{"compound": "monoclinic Ge₂Bi₂S₂Te₃", "space_group": "Cm, monoclinic", "method": "r²SCAN", "density ρ [g/cc]": 5.862, "mean nearest-neighbour distance [angstrom]": 2.625, "lattice parameter a [angstrom]": 13.56, "b-axis length [angstrom]": 6.038, "lattice constant c [angstrom]": 9.692, "β (conventional cell) [°]": 133.9}